As measured, InP (F-43m) has a shear modulus of 34 GPa, a Young's modulus of 86 GPa, a C11 of 101.1 GPa (298 K), a C12 of 57.6 GPa (single crystal, 298 K), a C44 of 45.6 GPa (zincblende, 300 K) and a Poisson's ratio of 0.37 (zincblende, single crystal, 300 K, stress and strain within (111) plane, derived from measured elastic constants, ultrasound velocity). Calculations on zinc-blende indium(III) phosphide with PBE+D3 yield a shear modulus (Hill average) of 29.97 GPa, a Young's modulus (Hill average) of 77.23 GPa, an elastic constant C11 of 86.30 GPa, an elastic constant C12 of 48.10 GPa, an elastic constant C44 of 40.53 GPa and a Poisson's ratio (Hill average) of 0.288. With SevenNet-0 (machine-learned potential), we obtain for TiInO3 [R3c] a shear modulus (Hill average) of 49.33 GPa, a Young's modulus (Hill average) of 131.0 GPa and a highest zone-centre vibration of the computed cell of 521.1 cm⁻¹. Calculations on Li2CoTiO4 [C2/m] with rigid-ion Morse (force field) yield a shear modulus (Hill average) of 44.08 GPa, a Young's modulus (Hill average) of 117.9 GPa, a Poisson's ratio (Hill average) of 0.337, a longitudinal speed of sound in a polycrystal of 6.601 km/s, a transverse speed of sound in a polycrystal of 3.272 km/s and an elastic Debye temperature of 519.8 K. With PET-OMat-S (machine-learned potential), we obtain for RuPdSi4 [R-3m] a shear modulus (Hill average) of 17.35 GPa, a Young's modulus (Hill average) of 50.08 GPa, an elastic constant C11 of 168.0 GPa, an elastic constant C12 of 136.3 GPa, an elastic constant C13 of 132.6 GPa and an elastic constant C33 of 179.1 GPa. With MACE-MPA-0 (machine-learned potential), we obtain for SnSi2GeO8 [C2] a shear modulus (Hill average) of 24.59 GPa, a Young's modulus (Hill average) of 50.40 GPa and a highest zone-centre vibration of the computed cell of 1042 cm⁻¹. With PET-MAD-S 1.6 (machine-learned potential), we obtain for HfTaTi2Ge4Si4 [C222] a shear modulus (Hill average) of 93.74 GPa, a Young's modulus (Hill average) of 226.4 GPa, a highest zone-centre vibration of the computed cell of 362.5 cm⁻¹ and an energy of mixing from HfTiGe2Si2 and TaTiGe2Si2 in the F222 structure of -2.318 meV/atom. With PET-OMAD-S+D3(BJ) (machine-learned potential), we obtain for Cd2Zn2S3Te [P3m1] a shear modulus (Hill average) of 18.23 GPa, a Young's modulus (Hill average) of 49.82 GPa, an elastic constant C11 of 80.94 GPa, an elastic constant C12 of 50.60 GPa, an elastic constant C13 of 44.41 GPa and an elastic constant C33 of 124.1 GPa. With PET-OMat-S (machine-learned potential), we obtain for Sr2Ca2SnGe [Pmn21] a shear modulus (Hill average) of 19.01 GPa, a Young's modulus (Hill average) of 46.90 GPa, a highest zone-centre vibration of the computed cell of 185.1 cm⁻¹, an energy of mixing from SrCaSn and SrCaGe in the Pnma structure of 8.227 meV/atom, a Poisson's ratio (Hill average) of 0.234 and a longitudinal speed of sound in a polycrystal of 3.833 km/s.